DFT results

[CCSD(T)//ωB97X-D3(BJ)] gas-phase dissociative ionization e⁻ + InH3(SMe2) → InH3 + Me2S⁺ + 2 e⁻ (remark: not checked against measurements): reaction threshold energy from thermochemistry at 0 K = 9.31 eV
[ωB97M-V//ωB97X-D3(BJ)] dissociative electron capture by gaseous CH2FCF3 to give CF3CHF + H⁻, parent molecule: 1,1,1,2-tetrafluoroethane (remark: not checked against measurements): reaction threshold energy from thermochemistry at 0 K = 3.54 eV
[B2GP-PLYP-D3(BJ)//ωB97X-D3(BJ)] reaction TiHCl(g) + e⁻ → TiH⁻(g) + Cl(g) (remark: not checked against measurements): reaction threshold energy from thermochemistry at 0 K = 4.29 eV
[PBE0-D3(BJ)//ωB97X-D3(BJ)] the gas-phase dissociative electron attachment e⁻ + As(NMe2)2 → As(NMe2)⁻ + NMe2 (remark: not checked against measurements): reaction threshold energy from thermochemistry at 0 K = 1.47 eV
[CCSD(T)//ωB97X-D3(BJ)] Co⁺ + I + 2e⁻ channel of gas-phase CoI electron ionization (remark: not checked against measurements; includes a large, rough spin-orbit shift): reaction threshold energy from thermochemistry at 0 K = 10.24 eV
[B2GP-PLYP-D3(BJ)//ωB97X-D3(BJ)] the gas-phase dissociative electron attachment e⁻ + W(CF3)Cl5 → WCl5⁻ + CF3 (remark: not checked against measurements): reaction threshold energy from thermochemistry at 0 K = -2.24 eV
[PBE0-D3(BJ)//ωB97X-D3(BJ)] the gas-phase dissociative ionization e⁻ + SiCpMe2 → SiMe2 + Cp⁺ + 2 e⁻ (remark: not checked against measurements): reaction threshold energy from thermochemistry at 0 K = 10.40 eV
[r2SCAN-D4//ωB97X-D3(BJ)] the gas-phase dissociative ionization e⁻ + NiI → Ni⁺ + I + 2 e⁻ (remark: not checked against measurements; includes a large, rough spin-orbit shift): reaction threshold energy from thermochemistry at 0 K = 11.09 eV
[B2GP-PLYP-D3(BJ)//ωB97X-D3(BJ)] gas-phase dissociative electron attachment e⁻ + Me2O → OCH3 + CH3⁻, parent molecule: dimethyl ether (remark: not checked against measurements): reaction threshold energy from thermochemistry at 0 K = 3.49 eV
[r2SCAN-D4//ωB97X-D3(BJ)] the gas-phase dissociative ionization e⁻ + CoOCl → CoCl + O⁺ + 2 e⁻ (remark: not checked against measurements): reaction threshold energy from thermochemistry at 0 K = 18.48 eV
[r2SCAN-D4//ωB97X-D3(BJ)] gas-phase dissociative electron attachment e⁻ + SnEt3Cl → SnEt3 + Cl⁻ (remark: not checked against measurements): reaction threshold energy from thermochemistry at 0 K = 0.65 eV
[PBE0-D3(BJ)//ωB97X-D3(BJ)] dissociative electron ionisation of an isolated SeS molecule (products: Se, S⁺, 2 e⁻) (remark: not checked against measurements): reaction threshold energy from thermochemistry at 0 K = 14.38 eV
[PBE0-D3(BJ)//ωB97X-D3(BJ)] gas-phase dissociative ionization e⁻ + Ta(NtBu)(NMe2) → Ta(NtBu) + NMe2⁺ + 2 e⁻ (remark: not checked against measurements; a ground state's spin is unsure; the ion is taken intact, though it has a lower isomer): reaction threshold energy from thermochemistry at 0 K = 12.37 eV
[PBE0-D3(BJ)//ωB97X-D3(BJ)] gas-phase ion-pair formation e⁻ + Al(iPr)Cl2 → AlCl2⁻ + iPr⁺ + e⁻ (remark: not checked against measurements): reaction threshold energy from thermochemistry at 0 K = 8.09 eV
[PBE0-D3(BJ)//ωB97X-D3(BJ)] gas-phase dissociative ionization e⁻ + RhCp(C2Me2)(CO) → RhCp(C2Me2) + CO⁺ + 2 e⁻, C2Me2: 2-butyne (remark: not checked against measurements): reaction threshold energy from thermochemistry at 0 K = 15.35 eV
[B2GP-PLYP-D3(BJ)//ωB97X-D3(BJ)] the gas-phase dissociative electron attachment e⁻ + C2F5CH=CH2 → C2F5⁻ + C2H3, parent molecule: 3,3,4,4,4-pentafluoro-1-butene (remark: not checked against measurements): reaction threshold energy from thermochemistry at 0 K = 2.68 eV
[r2SCAN-D4//ωB97X-D3(BJ)] S⁻ production from gas-phase SBr by electron attachment with Br atom loss (remark: not checked against measurements): reaction threshold energy from thermochemistry at 0 K = 0.56 eV
[B2GP-PLYP-D3(BJ)//ωB97X-D3(BJ)] gas-phase dissociative electron attachment e⁻ + MoO2MeCl → MoO2Me + Cl⁻ (remark: not checked against measurements): reaction threshold energy from thermochemistry at 0 K = 1.14 eV
[B2GP-PLYP-D3(BJ)//ωB97X-D3(BJ)] SnF2⁻ + NH2 channel of dissociative attachment to SnF2(NH2) in the gas phase (remark: not checked against measurements): reaction threshold energy from thermochemistry at 0 K = -0.08 eV
[r2SCAN-D4//ωB97X-D3(BJ)] ion-pair production in the gas phase (e + SeF4 → SeF3⁺ + F⁻ + e) (remark: not checked against measurements): reaction threshold energy from thermochemistry at 0 K = 9.47 eV
[CCSD(T)//ωB97X-D3(BJ)] the gas-phase dissociative ionization e⁻ + Si2HCl5 → SiCl3SiHCl⁺ (rearranged) + Cl + 2 e⁻, parent molecule: pentachlorodisilane (remark: not checked against measurements): reaction threshold energy from thermochemistry at 0 K = 12.14 eV
[PBE0-D3(BJ)//ωB97X-D3(BJ)] reaction S2F2(g) + e⁻ → SSF⁻(g) + F(g), parent molecule: disulfur difluoride (remark: not checked against measurements): reaction threshold energy from thermochemistry at 0 K = 1.23 eV
[PBE0-D3(BJ)//ωB97X-D3(BJ)] gas-phase dissociative ionization e⁻ + c-C4H6F2 → C4H6F⁺ (SMILES F[C]1CCC1) + F + 2 e⁻, parent molecule: 1,1-difluorocyclobutane: reaction threshold energy from thermochemistry at 0 K = 12.18 eV
[r2SCAN-D4//ωB97X-D3(BJ)] process HfH2Cl(g) + e⁻ → HfH2(g) + Cl⁺(g) + 2e⁻ (remark: not checked against measurements): reaction threshold energy from thermochemistry at 0 K = 18.58 eV